compound; system; functional; remark; log₁₀ K_bind (25 °C)
aqueous equilibrium [Cu(C3H2O4)(H2O)2]⁻ + C3H2O4²⁻ ⇌ [Cu(C3H2O4)2(H2O)]³⁻ + H2O; ligand, in any protonation state: malonate; r2SCAN-D4/SMD//B3LYP-D4 with no outer waters; "the same calculation in ωB97M-V/SMD missed its lab check; the method's mean absolute error on like measurements is 8.8 log units"; 4.9
[Y(H2O)8]³⁺(aq) + NH2OH(aq) ⇌ [Y(NH2OH)(H2O)7]³⁺(aq) + H2O; ligand, in any protonation state: hydroxylamine; r2SCAN-D4/SMD//B3LYP-D4 with 12 explicit outer waters; "the same calculation in ωB97M-V/SMD missed its lab check; the method's mean absolute error on like measurements is 1.9 log units"; 4.3